First-principles data

We ran LAK on r²SCAN geometries on an O atom (bonded to 1 Ga and 2 Zn; 3.05 Å from the defect) at an O vacancy (charge 0; the missing O was bonded to 2 Ga and 1 Zn; nearest metals Ga at 1.5 Å, Ga at 1.6 Å, Zn at 3.3 Å, Ga at 3.3 Å and Ga at 3.5 Å) in amorphous Ga-Zn mixed oxide with a molar Ga-to-Zn ratio of 2:1 (remark: such values missed their lab check; a learned potential made the glass) and found that its electric quadrupole coupling constant C_Q of the O-17 nucleus is 3.60 MHz.
When a C atom (bonded to 3 H and N; one of 2 alike) of intact adsorbed SiH3(NMe2) on pristine Cu(111) (surface coverage 1.14 nm⁻²) is calculated with PBEsol ΔSCF on r²SCAN+rVV10 geometries (remark: not checked against measurements), the core-level C 1s binding-energy shift (relative to C bonded to 3 H and N in gaseous SiH3(NMe2), after adding the adsorbate-free surface's work function) is -1.01 eV.
We ran ωB97M-V//ωB97X-D3(BJ) on the gas-phase dissociative ionization e⁻ + SePh2 → SePh + Ph⁺ + 2 e⁻ (remark: not checked against measurements) and found that its thermochemical threshold Eth(0 K) is 11.12 eV.
We ran PBEsol ΔSCF on r²SCAN+rVV10 geometries on a surface Zr atom (bonded to 6 O; 1.3 Å below the adsorbate-free surface's top heavy atom) beside intact adsorbed GaMe3 on hydroxylated monoclinic ZrO2(-111), with 4.5 bridging OH per nm² (coverage 0.75 per nm²) (remark: its lab check passed, but had no case like this; a bond of the surface opens; less sure, as electrons probably drifted into a level that the hole pulls down; less sure for a transition metal in a compound) and found that its Zr 3d5/2 relative binding energy (substrate line set to zero) is 0.33 eV.
When migration of the Zn interstitial in Mo2C in Pbcn, #60 (b > c > a) is calculated with DFT-r2SCAN, the Bader charge on Zn at the saddle point is 0.00 e, the transition-state zinc magnetic moment is 0 μ_B, the defect relaxation volume in the saddle-point configuration is 15.0 Å³, the closest Zn-Mo contact in the saddle-point configuration is 2.26 Å and the closest Zn-C contact in the saddle-point configuration is 2.46 Å.
We ran optB88-vdW//rev-vdW-DF2 on the reaction HI* → H* + I* on Mo(110) precovered with 1.1 PhMe per nm² (lateral cell area: 1.75 nm²) (remark: the same calculation in rev-vdW-DF2 missed its lab check on clean surfaces' barriers) and found that its barrier height from the adsorbed reactant to the transition state is 0.05 eV and its reverse activation energy relative to the separately adsorbed products is 2.59 eV.
We ran HSE06 (relaxed in HSE06) on interstitial H in amorphous SnO2 (156-atom sample no. 4) (remark: a learned potential made the glass; not checked against measurements; the RPA puts such levels lower in energy) and found that its Ec − E(+1/-1) between the ground-state sites of the two charge states (q = -1: hydride only) is -1.13 eV and its E_CBM − ε(+1/-1), each charge state in its own ground-state site is -0.51 eV.
We ran PBE0-D3(BJ)//ωB97X-D3(BJ) on the gas-phase ligand exchange Pt(acac)2 + BCl3 → Pt(acac)Cl + BCl2OC(CH3)(CHC(CH3)(O)) (acac: acetylacetonate) (remark: not checked against measurements) and found that its enthalpy of the singlet transition state for step 1 of 2 relative to the separated reactants at 298 K is 30.4 kJ/mol.
We ran r²SCAN+rVV10//rev-vdW-DF2 on the dissociation of adsorbed Si3H8 into adsorbed SiH3SiH2SiH2 and adsorbed H on the Si-terminated (011) surface of PtSi (b < a < c setting) precovered with 5.1 F per nm² (lateral cell area: 1.58 nm²) (remark: not checked against measurements; it may split as it lands) and found that its ΔEr (each adsorbed species calculated separately) is -0.01 eV.
We ran rev-vdW-DF2 on the reaction Ru(Me-amd)2(CO)2* → Ru(Me-amd)2(CO)* + CO* on Ru(10-15) precovered with 5.9 Al per nm² (1.69 nm² cell, Me-amd: N,N'-dimethylacetamidinate) (remark: this method missed its lab check on clean surfaces' barriers; only an estimate, as no saddle converged; further bonds break past the saddle) and found that its barrier height from the adsorbed reactant to the transition state is 0.40 eV and its ETS relative to the gas-phase reactant is -3.77 eV.
When a surface Si atom (bonded to H and 2 N, and to O of the adsorbate; 0.1 Å below the adsorbate-free surface's top heavy atom) beside reacted O3 (split into OH (with H from the slab, on Si), O (on Si) and O (on N)) on β-Si3N4(0001) with 6.0 Si-H and 6.0 NH per nm² (surface coverage 0.67 nm⁻²) is calculated with HSE06 ΔSCF on r²SCAN+rVV10 geometries (remark: its lab check passed, but had no case like this; other products may be lower), the Si 2p3/2 binding energy (referenced to the vacuum level of the adsorbate-free surface, calibrated to one measured line) is 104.63 eV and the Si 2p3/2 relative binding energy (substrate line set to zero) is -0.98 eV.
When the reaction Sc(MeCp)3(g) + SiH3Cl(g) → ScSi(s) + 3 cyclo[C(CH2)CHCHCHCH](g) + 5/2 H2(g) + HCl(g) is calculated with RPBE//rev-vdW-DF2 (remark: this method missed its lab check, putting depositions too far uphill), the reaction energy without zero-point or thermal corrections is 5.15 eV, the ΔG_rxn (200 °C, each gas at 1 bar) is 1.67 eV, the ΔG_rxn (300 °C, each gas at 1 bar) is 1.07 eV and the ΔG_rxn (400 °C, each gas at 1 bar) is 0.46 eV.
We ran r²SCAN ΔSCF on HSE06 geometries on a Zr atom (bonded to 6 O at 1.96 to 2.52 Å; 1.8 Å from the defect's centre; 2.3 Å into the amorphous Hf0.5Zr0.5O2 from the interface) at an O vacancy (charge +2; 2.7 Å into the amorphous Hf0.5Zr0.5O2 from the interface) in a stack of amorphous Hf0.5Zr0.5O2 on amorphous SiO2 (remark: atoms' shifts narrowly missed their lab check; one small model of the interface; includes a wider rearrangement of the stack; atoms move off their sites) and found that its Zr 3d core-level shift (CLS) referenced to the same atom in the defect-free cell is 0.32 eV.
When Co_n (n = 4) on bare rutile-phase TiO2(110) (lowest-lying isomer found, unreacted with the support) is calculated with rev-vdW-DF2 (remark: the same calculation in r2SCAN+rVV10 missed its lab check; another search's cluster is lower in this method; depends on the slab's thickness), the energy per metal atom referenced to the bulk phase of the metal is 1.80 eV and the per-atom atomisation energy of the adsorbed cluster into gas-phase atoms, leaving the clean slab is 3.37 eV.
We ran r²SCAN on r²SCAN+rVV10 geometries on an N atom (bonded to C and Ta) of intact adsorbed Ta(NtBu)(NEt2)3 on bare C54-phase TiSi2(001) (surface coverage 0.64 nm⁻²) (remark: the thin slab distorts; the surface is metastable, as it has a lower form; partly dissociated, with a bond stretched by over 18%; at best metastable, as a reacted form is lower; a bond of the surface opens) and found that its ground-state partial charge on N from Bader analysis is -1.22 e, its final-state partial charge on N from Bader analysis, including the charge of the core hole is -1.14 e and its increase in the adsorbate's Bader electron population with the core hole (an overestimate of the charge transfer) is 0.76.
When an ordered monolayer of the amine C12H27N (R-NH2 → RNH2*, R = dodecyl) on pristine Re(0001) is calculated with rev-vdW-DF2 (remark: not checked against measurements; a small difference, which magnifies errors), the grafting energy per additional molecule between grafting densities of 3.81 and 4.36 nm⁻² (negative = favourable) is -1.2 eV and the grafting energy per additional molecule between grafting densities of 4.36 and 5.08 nm⁻² (negative = favourable) is -1.1 eV.
When the ligand dissociation step AlH2(Me-amd)(ad) → AlH2(ad) + Me-amd(ad) on cobalt (0001) (Me-amd: N,N'-dimethylacetamidinate) is calculated with RPBE//rev-vdW-DF2 (remark: only an estimate, as no saddle converged; a reactant or product has no intact minimum; further bonds break past the saddle), the barrier height from the adsorbed reactant to the transition state is 1.86 eV and the ETS relative to the gas-phase reactant is 1.37 eV.
When a Ga atom (bonded to 4 O at 1.82 to 1.88 Å) (the 2nd highest in coupling of 3 such) in amorphous In-Ga-Zn-O (In:Ga:Zn = 1:4:1) (melt-quench model no. 6, without defects) is calculated with DFT-r2SCAN (remark: such values missed their lab check; a learned potential made the glass; the sign means little, as η is near 1), the ⁷¹Ga quadrupolar coupling constant C_Q is 11.8 MHz and the EFG asymmetry parameter η is 0.92.
We ran DFT-HSE06 on W substituting for Ga, with F added, near the a-HfO2/a-InGaZnO4 interface (distance from interface 1 into the amorphous InGaZnO4: 1.4 Å) (remark: one site in one model; this method missed its lab check) and found that its isotropic 183W hyperfine parameter at the most spin-polarized atom in charge state +1 is -165.9 MHz.
We ran r²SCAN+rVV10 on the band of the symmetric C-H stretch of CH3 bonded to N (one mode per cell) at the reacting site after the step SiMe3(NMe2) → SiMe3* + NMe2* on bare Al(111) surface (A_cell = 1.1 nm²) (remark: not checked against measurements; the product may have lower forms) and found that its out-of-plane IR intensity per cell is 0.0 km/mol.
When an O atom (neighbours Ga at 1.89 Å (which has 3 O), Ga at 1.89 Å (5 O), Zn at 1.96 Å (4 O); 3.18 Å from the defect) at an O vacancy (charge 0; the missing O was bonded to 2 Ga and 1 Zn; nearest metals Zn at 1.5 Å, Ga at 1.9 Å, Ga at 2.4 Å, Ga at 2.9 Å and Zn at 3.2 Å) in amorphous Ga-Zn oxide (Ga:Zn = 1:2) (1 eV broadening, energy scale calibrated to ZnO's measured peak) is calculated with r²SCAN with a full core hole (remark: such values missed their lab check; a learned potential made the glass; includes a lasting rearrangement of the glass), the O K-edge absorption onset at a cross section of 0.25 Mb is 532.14 eV, the centre of gravity of the oxygen K-edge X-ray absorption spectrum over 528–548 eV is 538.70 eV, the O K-edge NEXAFS peak position (1st of 3) is 534.7 eV, the O K-edge NEXAFS peak energy (2nd peak out of 3) is 537.0 eV and the oxygen K-edge NEXAFS peak position (3rd peak out of 3) is 544.1 eV.
When a Co_i center in A-La2O3 is calculated with DFT-HSE06 (remark: a lower state may be missing; a charge may not be stable; a further charge may be stable; this method missed its lab check), the lowest thermodynamically stable charge state is -3 e.
We ran RPBE on r²SCAN geometries on a Sn_Nb center in NbN in P-6m2, #187 (chemical potentials bounded by the elemental phases or spontaneous vacancy formation, competing compounds not considered) (remark: not checked against measurements) and found that its solution energy of Sn under Nb-rich conditions, relative to bulk Sn is 4.90 eV and its solution energy of Sn under N-rich conditions, relative to bulk Sn is 2.99 eV.
We ran optB88-vdW//rev-vdW-DF2 on the reaction AlH2(N(CH3)2)* → AlH2* + N(CH3)2* on Al/Cu-terminated θ-CuAl2(101) (remark: the same calculation in rev-vdW-DF2 missed its lab check) and found that its barrier height from the adsorbed reactant to the transition state is 0.73 eV and its ETS relative to the gas-phase reactant is -1.28 eV.
When an O atom (bonded to 3 Ga; 2.90 Å from the defect) at an O vacancy (charge 0; the missing O was bonded to 3 Ga; nearest metals Ga at 1.4 Å, Ga at 1.7 Å, Ga at 2.5 Å, Ga at 3.3 Å and Ga at 3.4 Å) in Ga2O3 in the amorphous state is calculated with DFT-r2SCAN (remark: such values missed their lab check; a learned potential made the glass), the electric quadrupole coupling constant C_Q of the O-17 nucleus is 5.49 MHz and the EFG asymmetry parameter η is 0.53.
We ran DFT-HSE06 on a Cr_Al center in α-Al2O3 (charge +2, spin 1/2, about C1 symmetry, nucleus: O with 1 Cr at 1.68 Å and 3 Al at 1.99 to 2.23 Å, 1.68 Å from the atom with the most spin) and found that its a_iso(¹⁷O) is 10.3 MHz, its ¹⁷O dipolar hyperfine coupling T (A∥ = a_iso + 2T) is 8.11 MHz, its net unpaired spin inside the atomic Voronoi polyhedron is -0.107 electrons, its integrated s spin density inside the atomic PAW sphere is -0.002 electrons and its local p-channel spin population (PAW-sphere projection) is -0.102 electrons.
When hydrogen interstitial (H_i) in a-In-Ga-Zn-O with In:Ga:Zn = 1:1:4 (simulation cell of 156 atoms, sample ID 4) is calculated with HSE06 (relaxed in HSE06) + transition-state theory with r²SCAN prefactors (remark: a learned potential made the glass; the activation energy is too high, to judge by measurements), the Ea of defect diffusion in charge state +1, 100–400 °C is 0.89 eV and the log10 of the diffusion prefactor in cm²/s (charge +1, 100 to 400 °C) is -2.1.
We ran r²SCAN on HSE06 geometries on the V_O-Mg_Ti associate in antiferrodistortive SrTiO3 (charge +1, spin 1/2, on the O site with 4 Sr and 2 Ti at a mean 2.49 Å, about C1 symmetry, nucleus: Sr with 12 O at 2.63 to 2.93 Å, 2.89 Å from the atom with the most spin) (remark: this charge is never the stable one; some of the distortion may be the host's own) and found that its net unpaired spin inside the atomic Voronoi polyhedron is -0.003 electrons.
We ran ωB97X-D3(BJ) on the protolytic elimination of CH4 from In(CH3)3 + CH3CH2OH to form In(CH3CH2O)(CH3)2 in the gas phase and found that its molar reaction entropy ΔrS at T = 298 K and p = 1 bar is -35.4 J/(mol K) and its reaction zero-point energy change ΔE_ZPE is 0.3 kJ/mol.
When a free-standing h-BN monolayer with one B vacancy and one S atom on its surface is calculated with r²SCAN+rVV10 (remark: barely checked against measurements), the binding energy at the most stable site (relative to the free atom, positive if bound) is 6.46 eV and the deepest-site energy referenced to an adatom on the defect-free sheet is -5.71 eV.
When the splitting of surface-bound SiH3N(CH3)2 into adsorbed SiH2N(CH3)2 and one hydrogen adatom on the silicon-terminated (111) face of NiSi2 precovered with 15.6 nickel atoms per square nanometer (lateral cell area: 1.15 nm²) is calculated with r²SCAN+rVV10//rev-vdW-DF2 (remark: the same calculation in rev-vdW-DF2 missed its lab check on clean surfaces' barriers), the barrier height from the adsorbed reactant to the transition state is 0.48 eV and the ETS relative to the gas-phase reactant is -2.31 eV.
When a free-standing (001) film of 6 cation layers cut from polar orthorhombic (Pca21) HfO2 (polar axis c, 1×2 cell, with 2 × (OH⁻ added on the positive face and H⁺ added on the negative face), doped with 2 N for O and 1 O vacancy per 52 Å² cell, dopants in the outermost cation layer at the polarization's positive face) is calculated with LDA on r²SCAN+rVV10 geometries (remark: the same calculation in r2SCAN+rVV10 missed its lab check; includes a lasting rearrangement of the host; the doped film is only metastable with the dopants in the middle; includes a rearrangement of a face with the dopants in the middle), the seg. energy w.r.t. film centre (negative = favourable) is -0.622 eV per N.